First-principles data

OF₂ in I4₁/amd (under 0.5 GPa) was studied in r²SCAN+D3(BJ), where its calculated band gap equals 3.66 eV. ordered Ge₀.₇₅Si₀.₂₅ in P3̄m1 was studied in N12-SX, where its calculated band gap equals 0.94 eV.